Calculated properties

Within PBEsol+DMFT, NbO (Pm-3m) (shear strain of +4.5% between the [001] and [110] directions) is found to have a largest long-lived d-shell local moment in the paramagnetic state of 0.108 Bohr magnetons, a maximum instantaneous local moment of a d shell of 1.583 Bohr magnetons and a m*/m_band of 1.132.
Within PBEsol+DMFT, CrRuIrGa (R3m) (-1% [1-100] uniaxial strain) is found to have a largest long-lived d-shell local moment in the paramagnetic state of 2.462 Bohr magnetons and a maximum instantaneous local moment of a d shell of 2.882 Bohr magnetons.
Within PBEsol+DMFT, Ti2SiMoC4 (P3m1) is found to have a largest long-lived d-shell local moment in the paramagnetic state of 0.224 Bohr magnetons, a maximum instantaneous local moment of a d shell of 1.758 Bohr magnetons and a m*/m_band of 1.114.
Within PBEsol+DMFT, IrCo3Ni (Imm2) (-1% biaxial strain in the (010) plane) is found to have a largest long-lived d-shell local moment in the paramagnetic state of 0.809 Bohr magnetons, a maximum instantaneous local moment of a d shell of 1.620 Bohr magnetons and a m*/m_band of 1.925.
Within PBEsol+DMFT, Co5Ni3 (Cmmm) is found to have a largest long-lived d-shell local moment in the paramagnetic state of 1.008 Bohr magnetons, a maximum instantaneous local moment of a d shell of 1.674 Bohr magnetons and a m*/m_band of 2.564.
Na2ScTiO4 (P2/m) (+2.4% biaxial strain parallel to (001)) was studied in PBEsol+DMFT, where its largest long-lived d-shell local moment in the paramagnetic state equals 0.941 Bohr magnetons and its maximum instantaneous local moment of a d shell equals 1.326 Bohr magnetons.
TiAlMo5 (Fmm2) was studied in PBEsol+DMFT, where its largest long-lived d-shell local moment in the paramagnetic state equals 0.144 Bohr magnetons, its maximum instantaneous local moment of a d shell equals 1.759 Bohr magnetons and its m*/m_band equals 1.129.
Fe4PtNi (Cmmm) (+0.8% biaxial strain parallel to (001)) was studied in PBEsol+DMFT, where its largest long-lived d-shell local moment in the paramagnetic state equals 1.946 Bohr magnetons, its maximum instantaneous local moment of a d shell equals 2.468 Bohr magnetons and its m*/m_band equals 4.233.
Re3Fe3Ga2 (Pmmm) (cell parameters taken from Mn3Fe3Ga2) was studied in PBEsol+DMFT, where its largest long-lived d-shell local moment in the paramagnetic state equals 1.573 Bohr magnetons and its maximum instantaneous local moment of a d shell equals 2.143 Bohr magnetons.
CaCuFeGe2 (I-4m2) was studied in PBEsol+DMFT (remark: not the ground state), where its largest long-lived d-shell local moment in the paramagnetic state equals 1.407 Bohr magnetons, its maximum instantaneous local moment of a d shell equals 2.105 Bohr magnetons and its m*/m_band equals 2.793.
Within PBEsol+DMFT, TiPt2Al4 (R-3m) (+1.5% (11-20) biaxial strain, out-of-plane dimension fixed) is found to have a largest long-lived d-shell local moment in the paramagnetic state of 0.611 Bohr magnetons, a maximum instantaneous local moment of a d shell of 1.747 Bohr magnetons and a m*/m_band of 1.366.
NiS2 (P-3m1) was studied in PBEsol+DMFT, where its largest long-lived d-shell local moment in the paramagnetic state equals 0.068 Bohr magnetons, its maximum instantaneous local moment of a d shell equals 1.034 Bohr magnetons and its m*/m_band equals 1.103.
Within PBEsol+DMFT, VNbCN (C2/m) is found to have a largest long-lived d-shell local moment in the paramagnetic state of 0.185 Bohr magnetons, a maximum instantaneous local moment of a d shell of 1.776 Bohr magnetons and a m*/m_band of 1.247.
V2ReAl (P42/mmc) was studied in PBEsol+DMFT, where its largest long-lived d-shell local moment in the paramagnetic state equals 0.139 Bohr magnetons, its maximum instantaneous local moment of a d shell equals 1.868 Bohr magnetons and its m*/m_band equals 1.214.
Within PBEsol+DMFT, half-Heusler TiPtGe (-1.2% biaxial strain parallel to (110)) is found to have a largest long-lived d-shell local moment in the paramagnetic state of 0.000 Bohr magnetons and a maximum instantaneous local moment of a d shell of 1.574 Bohr magnetons.
BaCdMnZn2As2O2 (I4mm) was studied in PBEsol+DMFT, where its largest long-lived d-shell local moment in the paramagnetic state equals 4.601 Bohr magnetons and its maximum instantaneous local moment of a d shell equals 4.642 Bohr magnetons.
Within PBEsol+DMFT, Co3Ni2Cu2 (R3m) is found to have a largest long-lived d-shell local moment in the paramagnetic state of 0.987 Bohr magnetons, a maximum instantaneous local moment of a d shell of 1.654 Bohr magnetons and a m*/m_band of 2.339.
Within PBEsol+DMFT, V6C3N (R3) is found to have a largest long-lived d-shell local moment in the paramagnetic state of 0.188 Bohr magnetons, a maximum instantaneous local moment of a d shell of 1.791 Bohr magnetons and a m*/m_band of 1.271.
IrMoO5 (Pmma) was studied in PBEsol+DMFT, where its largest long-lived d-shell local moment in the paramagnetic state equals 0.090 Bohr magnetons, its maximum instantaneous local moment of a d shell equals 1.566 Bohr magnetons and its m*/m_band equals 1.053.
Within PBEsol+DMFT, ordered TaVSi2As1.5P0.5 (I4mm) is found to have a largest long-lived d-shell local moment in the paramagnetic state of 0.097 Bohr magnetons, a maximum instantaneous local moment of a d shell of 1.794 Bohr magnetons and a m*/m_band of 1.103.
CrMnAs2 (Pmn21) was studied in PBEsol+DMFT, where its largest long-lived d-shell local moment in the paramagnetic state equals 1.740 Bohr magnetons and its maximum instantaneous local moment of a d shell equals 2.497 Bohr magnetons.
Within PBEsol+DMFT, CuMoO4 (P2/c) is found to have a largest long-lived d-shell local moment in the paramagnetic state of 0.900 Bohr magnetons and a maximum instantaneous local moment of a d shell of 0.976 Bohr magnetons.
Within PBEsol+DMFT, ZrIr2Co (P4/mmm) is found to have a largest long-lived d-shell local moment in the paramagnetic state of 0.401 Bohr magnetons, a maximum instantaneous local moment of a d shell of 1.513 Bohr magnetons and a m*/m_band of 1.359.
Within PBEsol+DMFT, NiAl2Se4 (C2/m) (remark: not the ground state) is found to have a largest long-lived d-shell local moment in the paramagnetic state of 0.639 Bohr magnetons, a maximum instantaneous local moment of a d shell of 1.140 Bohr magnetons and a m*/m_band of 1.986.